With HSE06, we obtain for Ga2NP (space group Pmn21) a calculated band gap of 0.33 eV.
Calculations on a nanosheet of ZrSnSe4 (space group P2/m) (thickness of 2 layers) with PBE+D3(BJ) yield an E_vac − EF of 5.82 eV.
Calculations on the (110) face of TaVRu2 (space group P4/mmm) (t_film = 6.2 Å) with r2SCAN yield a mean distance to the closest neighbouring atom of 2.578 Å, a film thickness (nucleus to nucleus) of 4.229 Å and a minimum distance between any two atoms of 2.510 Å.
With PW91, we obtain for a neutral zinc-site vacancy (V_Zn) in C15 MgZn2 (24-atom supercell, Mg-rich conditions) (remark: doubtful: it includes the strain energy of another functional's geometry) a ΔEf of 0.21 eV.
With HSE06, we obtain for Mg2CdZnO4 (space group P3m1) a calculated band gap of 2.37 eV.
With LDA, we obtain for selenium replacing arsenic (Se_As) in CuAu-ordered GaAlAs2 (1 in every 16 substituted) (remark: doubtful: it includes the strain energy of another functional's geometry) a substitution energy of 0.45 eV.
With PBE+D3(BJ), we obtain for a nanosheet of ZrSnN2Cl2 (space group C2/m) (thickness of 2 layers) a CBM depth below vacuum of 5.68 eV.
Calculations on nickel replacing aluminum (Ni_Al) (next to 1 As and 3 P) in Ga3Al2P3As2 (space group Cm) (1 in every 6 substituted) with r2SCAN (remark: doubtful: the moment doesn't fit the electron count, so bands are partly filled on this k-mesh) yield a calculated widest DOS gap near the Fermi level EF of 1.030 eV and a calculated HOMO-LUMO energy gap ΔEHL of 0.000 eV.